Relaxed structures from a DFT study of In on B's site at the As core of the 90° Shockley partial in BAs (F-43m)

They can include metastable forms and reference structures, such as a clean host or a free molecule. Learned potentials proposed many of the starting structures, and made any amorphous part.

The defect in the dipole's cell (As288B287In, charge -3, net moment 1 μB), relaxed in r2SCAN:
576
Lattice="16.5858 -16.6472 0.0114 18.557 16.6472 -0.0169 0 0 13.5337" pbc="T T T"
As 17.336 -14.207 0.027
B 19.244 -13.499 0.025
As 13.298 -11.428 0.012
As 19.153 -11.43 0.015
B 15.246 -10.732 0.014
B 21.066 -10.713 0.008
As 15.206 -8.651 0.011
As 21.029 -8.666 0.006
B 17.16 -7.966 0.01
As 17.172 -5.891 0.011
B 24.896 -5.329 0.003
B 7.254 -5.167 0.005
B 13.262 -5.169 0.006
B 19.13 -5.21 0.008
As 24.894 -3.315 0.007
As 30.621 -3.198 0.004
As 7.187 -3.076 0.001
As 13.337 -3.084 0.008
As 19.207 -3.136 0.013
B 21.166 -2.461 0.01
B 3.213 -2.428 0.025
B 15.349 -2.414 0.01
As 21.335 -0.379 0.014
As 32.34 -0.36 0.003
As 15.566 -0.34 0.023
B 23.295 0.24 0.031
B 17.549 0.347 0.011
B 30.378 0.319 0.017
B 1.012 0.354 0.048
As 23.745 2.319 0.003
As 17.793 2.42 0.01
As 30.006 2.405 0.008
As 6.494 2.488 0.005
As 12.063 2.554 0.021
B 19.786 3.11 0.011
B 31.949 3.137 0.004
B 13.999 3.179 0.007
As 14.076 5.229 0.002
As 19.893 5.187 0.005
B 16.02 5.905 0.003
B 21.878 5.868 0.006
As 16.05 7.967 0.001
As 21.906 7.956 0.002
B 12.187 8.648 -0.002
B 17.992 8.662 0
B 23.875 8.657 -0.001
As 12.171 10.692 -0.001
As 17.972 10.734 0
As 23.856 10.752 -0.002
B 14.093 11.393 -0.008
B 19.911 11.433 0.001
As 19.835 13.509 0.004
B 15.929 14.191 -0.002
As 3.002 -0.337 0.074
B 6.744 0.394 0.077
B 11.599 0.572 0.296
B 9.949 0.567 0.991
As 9.328 2.542 1.524
B 10.279 -5.119 1.646
As 10.301 -3.003 1.588
B 7.363 5.966 1.639
As 14.414 -14.21 1.713
B 16.338 -13.501 1.715
As 16.239 -11.429 1.708
As 22.041 -11.4 1.691
B 12.299 -10.719 1.704
B 18.171 -10.736 1.706
As 18.13 -8.668 1.702
As 23.928 -8.653 1.673
As 12.26 -8.633 1.696
B 8.292 -7.958 1.701
B 20.065 -7.979 1.699
B 25.874 -8.003 1.688
B 14.225 -7.945 1.705
As 25.862 -5.976 1.693
As 14.234 -5.861 1.705
As 20.073 -5.921 1.7
As 8.289 -5.834 1.692
B 22.009 -5.256 1.693
B 27.778 -5.257 1.695
B 16.21 -5.188 1.706
As 22.071 -3.203 1.698
As 27.741 -3.193 1.696
As 4.241 -3.102 1.717
As 16.287 -3.111 1.711
B 23.994 -2.563 1.699
B 29.672 -2.529 1.698
B 6.197 -2.364 1.729
B 12.382 -2.351 1.682
B 18.269 -2.429 1.708
As 24.168 -0.524 1.704
As 29.54 -0.481 1.697
As 18.449 -0.354 1.717
In 27.034 0.23 1.692
B 20.426 0.33 1.709
B 33.243 0.349 1.704
B 14.688 0.364 1.727
As 14.899 2.44 1.7
As 20.738 2.398 1.701
As 3.644 2.453 1.709
As 26.905 2.668 1.694
B 16.862 3.125 1.702
B 22.788 3.06 1.699
B 28.969 3.141 1.694
B 5.52 3.193 1.688
B 11.178 3.308 1.681
As 16.965 5.197 1.695
As 22.863 5.153 1.694
As 28.901 5.216 1.689
As 11.204 5.311 1.686
B 24.865 5.83 1.692
B 13.142 5.939 1.689
B 18.929 5.889 1.695
As 13.156 7.977 1.687
As 18.965 7.966 1.693
As 24.879 7.953 1.688
B 15.087 8.663 1.69
B 20.925 8.661 1.692
As 15.064 10.72 1.689
As 20.907 10.745 1.693
B 16.987 11.426 1.69
B 22.861 11.458 1.691
As 16.911 13.497 1.69
B 18.826 14.202 1.693
As 18.624 16.295 1.703
As 12.724 -0.281 1.766
B 3.974 0.375 1.775
As 6.037 -0.265 1.87
As 9.844 -0.235 3.027
B 8.351 3.278 3.247
B 9.401 -2.296 3.289
As 8.332 5.298 3.309
As 17.335 -14.206 3.409
B 19.244 -13.494 3.408
As 13.299 -11.431 3.397
As 19.152 -11.429 3.398
B 15.247 -10.734 3.4
B 21.07 -10.726 3.39
As 9.283 -8.667 3.395
As 15.207 -8.654 3.395
As 21.032 -8.673 3.388
B 17.16 -7.968 3.395
B 22.961 -7.991 3.374
B 11.255 -7.939 3.384
As 22.956 -5.955 3.383
As 17.175 -5.893 3.395
As 11.256 -5.825 3.368
B 24.896 -5.329 3.385
B 13.25 -5.153 3.398
B 19.131 -5.209 3.393
B 7.306 -5.107 3.394
As 24.895 -3.314 3.389
As 30.622 -3.196 3.394
As 13.304 -3.06 3.408
As 19.211 -3.136 3.395
As 7.295 -2.972 3.391
B 21.169 -2.461 3.39
B 3.195 -2.432 3.401
B 15.331 -2.407 3.408
As 21.341 -0.379 3.397
As 32.342 -0.36 3.405
As 2.973 -0.34 3.419
As 15.537 -0.333 3.448
B 23.3 0.239 3.381
B 17.535 0.349 3.425
B 30.377 0.318 3.381
B 0.998 0.354 3.404
B 11.786 0.397 3.441
As 23.746 2.318 3.394
As 17.793 2.422 3.397
As 30.006 2.405 3.381
As 12.026 2.483 3.369
As 6.472 2.556 3.394
B 25.853 3.041 3.434
B 13.976 3.142 3.388
B 19.788 3.112 3.39
B 31.949 3.135 3.386
As 14.064 5.208 3.379
As 19.895 5.191 3.386
As 25.845 5.152 3.424
B 16.013 5.893 3.385
B 21.883 5.874 3.382
B 27.856 5.864 3.388
B 10.252 5.969 3.37
As 10.25 7.992 3.376
As 16.045 7.959 3.38
As 21.915 7.967 3.381
B 12.188 8.655 3.371
B 17.988 8.657 3.383
B 23.89 8.675 3.379
As 12.172 10.696 3.371
As 17.967 10.73 3.381
As 23.884 10.786 3.378
B 14.095 11.396 3.384
B 19.905 11.429 3.382
As 19.825 13.505 3.383
B 15.931 14.192 3.383
B 26.802 -2.632 3.475
B 6.928 0.562 3.695
As 26.457 -0.676 3.892
B 8.571 0.558 4.402
As 9.19 2.522 4.925
As 10.287 -3.002 5.04
As 24.195 -0.562 5.031
B 7.37 5.951 5.027
As 14.409 -14.216 5.102
B 16.336 -13.506 5.102
As 16.239 -11.432 5.094
As 22.038 -11.392 5.089
B 12.286 -10.744 5.087
B 18.172 -10.736 5.091
As 12.253 -8.65 5.077
As 18.132 -8.666 5.088
As 23.933 -8.659 5.06
B 8.288 -7.958 5.087
B 14.22 -7.956 5.085
B 20.069 -7.976 5.082
B 25.87 -7.994 5.078
As 25.866 -5.968 5.083
As 14.234 -5.871 5.084
As 20.078 -5.917 5.084
As 8.287 -5.839 5.083
B 27.81 -5.328 5.094
B 16.212 -5.193 5.087
B 22.017 -5.249 5.078
B 10.271 -5.12 5.065
As 27.792 -3.309 5.104
As 22.067 -3.199 5.084
As 4.221 -3.121 5.084
As 16.296 -3.117 5.09
B 23.997 -2.586 5.079
B 29.65 -2.504 5.078
B 6.155 -2.368 5.081
B 18.28 -2.43 5.089
B 12.332 -2.345 5.121
As 18.476 -0.354 5.103
As 29.492 -0.405 5.068
B 20.447 0.332 5.09
B 33.263 0.346 5.097
B 3.85 0.37 5.124
As 26.998 2.33 5.106
As 14.883 2.44 5.09
As 20.736 2.404 5.08
As 3.64 2.459 5.09
B 16.857 3.121 5.085
B 22.769 3.076 5.067
B 28.967 3.086 5.087
B 5.523 3.212 5.09
B 11.129 3.178 5.056
As 11.177 5.237 5.056
As 16.963 5.196 5.078
As 22.854 5.168 5.075
As 28.885 5.175 5.076
B 13.121 5.903 5.066
B 18.929 5.885 5.078
B 24.846 5.877 5.086
As 13.145 7.954 5.062
As 18.963 7.962 5.075
As 24.869 7.975 5.078
B 15.082 8.646 5.071
B 20.923 8.654 5.074
As 15.065 10.704 5.069
As 20.902 10.738 5.072
B 16.988 11.421 5.072
B 22.853 11.445 5.07
As 16.916 13.495 5.074
B 18.834 14.201 5.078
As 18.652 16.296 5.092
As 5.8 -0.286 5.172
As 12.49 -0.257 5.243
B 27.53 0.28 5.234
B 14.568 0.372 5.151
As 8.675 -0.265 6.405
As 11.267 -5.853 6.749
B 9.131 -2.326 6.664
As 23.739 2.353 6.746
B 25.827 3.011 6.745
B 8.347 3.256 6.658
As 8.323 5.282 6.713
B 10.25 5.945 6.746
As 17.34 -14.206 6.796
B 19.247 -13.496 6.793
As 13.289 -11.446 6.783
As 19.157 -11.426 6.783
B 15.24 -10.738 6.785
B 21.071 -10.707 6.777
As 9.281 -8.68 6.778
As 15.203 -8.656 6.78
As 21.038 -8.655 6.773
B 11.254 -7.961 6.765
B 17.159 -7.966 6.78
B 22.971 -7.973 6.756
As 17.175 -5.89 6.78
As 22.978 -5.929 6.765
B 24.918 -5.281 6.776
B 7.253 -5.165 6.773
B 13.259 -5.173 6.774
B 19.136 -5.204 6.778
As 24.95 -3.24 6.774
As 30.628 -3.203 6.765
As 7.186 -3.075 6.768
As 13.336 -3.086 6.777
As 19.215 -3.129 6.783
B 26.879 -2.609 6.79
B 21.182 -2.451 6.776
B 3.213 -2.428 6.792
B 15.347 -2.415 6.779
As 21.389 -0.375 6.766
As 32.331 -0.371 6.783
As 3.002 -0.337 6.84
As 15.567 -0.34 6.796
B 17.552 0.347 6.786
B 23.389 0.289 6.763
B 30.37 0.287 6.782
B 1.014 0.354 6.816
B 6.744 0.393 6.844
As 17.795 2.42 6.778
As 30 2.361 6.781
As 6.494 2.487 6.772
As 12.063 2.553 6.787
B 19.79 3.109 6.775
B 31.939 3.122 6.78
B 13.999 3.179 6.772
As 25.846 5.13 6.753
As 14.076 5.229 6.765
As 19.892 5.187 6.772
B 27.842 5.843 6.763
B 16.02 5.905 6.768
B 21.877 5.866 6.77
As 10.25 7.975 6.751
As 16.05 7.967 6.765
As 21.905 7.956 6.768
B 12.196 8.621 6.759
B 17.992 8.662 6.765
B 23.872 8.663 6.769
As 12.188 10.65 6.761
As 17.972 10.733 6.765
As 23.854 10.756 6.766
B 14.098 11.385 6.756
B 19.911 11.432 6.766
As 19.835 13.508 6.77
B 15.934 14.185 6.764
As 27.121 -0.599 6.947
B 11.598 0.571 7.062
B 9.948 0.567 7.758
As 9.327 2.54 8.29
As 23.93 -8.653 8.44
B 10.277 -5.121 8.413
As 10.299 -3.004 8.355
B 12.38 -2.352 8.449
B 11.178 3.305 8.448
B 7.363 5.965 8.406
As 14.417 -14.218 8.48
B 16.341 -13.502 8.482
As 16.241 -11.429 8.475
As 22.043 -11.399 8.458
B 12.258 -10.784 8.471
B 18.175 -10.731 8.473
As 12.236 -8.672 8.463
As 18.138 -8.659 8.469
B 8.289 -7.96 8.468
B 14.209 -7.968 8.471
B 20.078 -7.962 8.466
B 25.871 -8.006 8.455
As 25.868 -5.978 8.46
As 14.225 -5.874 8.472
As 20.094 -5.898 8.467
As 8.287 -5.836 8.459
B 27.808 -5.353 8.463
B 16.206 -5.194 8.472
B 22.043 -5.219 8.459
As 27.803 -3.342 8.463
As 22.115 -3.151 8.465
As 4.24 -3.101 8.484
As 16.287 -3.114 8.478
B 29.686 -2.564 8.466
B 24.069 -2.492 8.465
B 6.196 -2.363 8.495
B 18.273 -2.429 8.474
As 29.429 -0.526 8.465
As 18.47 -0.354 8.485
As 24.256 -0.413 8.468
As 12.722 -0.281 8.533
B 20.476 0.331 8.476
B 26.199 0.275 8.463
B 33.246 0.341 8.471
B 3.975 0.375 8.542
B 14.683 0.366 8.494
As 26.743 2.302 8.461
As 14.898 2.442 8.467
As 20.746 2.403 8.468
As 3.647 2.453 8.476
B 28.881 2.963 8.461
B 16.863 3.126 8.469
B 22.787 3.064 8.466
B 5.521 3.193 8.455
As 28.833 5.108 8.456
As 16.964 5.198 8.462
As 22.861 5.158 8.462
As 11.206 5.307 8.452
B 24.862 5.837 8.458
B 13.145 5.93 8.456
B 18.928 5.889 8.462
As 13.162 7.962 8.454
As 18.963 7.966 8.459
As 24.875 7.957 8.455
B 15.089 8.66 8.456
B 20.923 8.66 8.459
As 15.068 10.717 8.456
As 20.906 10.745 8.46
B 16.991 11.423 8.457
B 22.859 11.461 8.458
As 16.913 13.491 8.457
B 18.827 14.2 8.46
As 18.626 16.293 8.47
As 6.038 -0.265 8.637
As 9.843 -0.235 9.793
As 27.133 -0.6 9.972
B 8.351 3.276 10.013
B 22.972 -7.975 10.138
B 11.249 -7.949 10.148
As 22.978 -5.93 10.148
As 11.254 -5.831 10.132
B 24.918 -5.283 10.146
B 26.879 -2.609 10.137
B 9.4 -2.296 10.055
B 30.37 0.285 10.149
As 30 2.36 10.142
As 12.026 2.482 10.136
B 31.94 3.12 10.144
As 8.332 5.296 10.075
B 27.843 5.843 10.147
B 10.252 5.965 10.135
As 10.252 7.986 10.141
As 16.045 7.959 10.15
As 21.913 7.967 10.149
B 12.198 8.627 10.144
B 23.887 8.681 10.142
As 12.189 10.654 10.143
As 23.882 10.789 10.143
As 17.339 -14.205 10.174
B 19.247 -13.492 10.174
As 13.29 -11.449 10.161
As 19.156 -11.425 10.164
B 15.241 -10.741 10.163
B 21.075 -10.72 10.156
As 9.28 -8.68 10.155
As 15.204 -8.66 10.16
As 21.04 -8.662 10.154
B 17.16 -7.968 10.159
As 17.177 -5.892 10.159
B 13.247 -5.157 10.163
B 19.137 -5.204 10.157
B 7.305 -5.106 10.159
As 24.95 -3.24 10.154
As 30.63 -3.201 10.168
As 13.302 -3.062 10.173
As 19.219 -3.13 10.159
As 7.294 -2.971 10.157
B 21.184 -2.452 10.157
B 3.194 -2.432 10.169
B 15.329 -2.407 10.172
As 21.396 -0.377 10.18
As 32.334 -0.37 10.16
As 2.975 -0.34 10.186
As 15.537 -0.333 10.209
B 17.537 0.35 10.184
B 23.402 0.289 10.179
B 1.001 0.354 10.169
B 11.784 0.397 10.208
As 17.794 2.422 10.163
As 23.742 2.354 10.185
As 6.472 2.555 10.16
B 25.828 3.013 10.177
B 13.975 3.143 10.156
B 19.791 3.111 10.16
As 25.847 5.131 10.163
As 14.064 5.208 10.15
As 19.894 5.19 10.153
B 16.013 5.893 10.153
B 21.882 5.872 10.152
B 17.988 8.656 10.151
As 17.967 10.729 10.15
B 14.1 11.388 10.154
B 19.905 11.428 10.15
As 19.825 13.504 10.151
B 15.937 14.186 10.151
B 6.928 0.561 10.462
B 8.57 0.558 11.17
B 27.529 0.282 11.686
As 9.19 2.522 11.692
B 12.287 -10.744 11.848
As 12.253 -8.65 11.84
As 23.933 -8.659 11.824
B 8.288 -7.958 11.846
B 14.22 -7.956 11.849
B 20.069 -7.977 11.846
B 25.87 -7.994 11.837
As 25.866 -5.968 11.84
As 14.234 -5.87 11.848
As 20.077 -5.917 11.848
As 8.287 -5.839 11.846
B 22.017 -5.251 11.841
B 27.809 -5.329 11.833
B 10.271 -5.12 11.829
As 27.792 -3.309 11.823
As 22.064 -3.201 11.847
As 10.287 -3.002 11.805
B 6.155 -2.368 11.848
As 26.999 2.332 11.815
B 28.968 3.087 11.834
B 11.129 3.178 11.823
As 11.176 5.237 11.824
As 16.963 5.196 11.846
As 22.855 5.169 11.848
As 28.885 5.176 11.835
B 13.121 5.903 11.841
B 18.929 5.885 11.846
B 24.846 5.877 11.829
B 7.37 5.951 11.791
As 13.145 7.953 11.841
As 18.963 7.963 11.843
As 24.869 7.975 11.832
B 15.082 8.646 11.842
B 20.923 8.654 11.842
As 15.065 10.703 11.842
As 20.902 10.738 11.84
B 16.988 11.421 11.843
B 22.853 11.445 11.837
As 16.916 13.495 11.844
B 18.834 14.201 11.846
As 14.409 -14.216 11.861
B 16.336 -13.505 11.864
As 16.239 -11.432 11.857
As 22.038 -11.392 11.855
B 18.172 -10.736 11.855
As 18.132 -8.667 11.852
B 16.212 -5.193 11.85
As 4.221 -3.121 11.851
As 16.296 -3.117 11.853
B 23.995 -2.591 11.852
B 29.65 -2.504 11.854
B 18.28 -2.43 11.851
B 12.331 -2.345 11.886
As 24.188 -0.568 11.919
As 18.476 -0.354 11.855
As 29.492 -0.405 11.864
As 5.8 -0.286 11.94
B 20.448 0.332 11.853
B 33.264 0.346 11.852
B 3.85 0.37 11.891
B 14.567 0.372 11.914
As 14.883 2.439 11.857
As 20.736 2.404 11.854
As 3.64 2.459 11.857
B 16.857 3.121 11.851
B 22.769 3.076 11.863
B 5.523 3.212 11.856
As 18.653 16.296 11.855
As 12.49 -0.257 12.008
As 26.45 -0.674 13.021
As 8.675 -0.265 13.172
B 26.798 -2.629 13.448
B 9.132 -2.326 13.43
B 8.347 3.258 13.425
As 9.285 -8.666 13.538
B 11.261 -7.95 13.529
B 22.961 -7.989 13.52
As 22.956 -5.954 13.531
As 11.27 -5.847 13.513
B 25.853 3.042 13.489
As 25.845 5.153 13.492
As 8.323 5.284 13.479
B 10.249 5.95 13.512
B 27.855 5.865 13.522
As 10.249 7.981 13.516
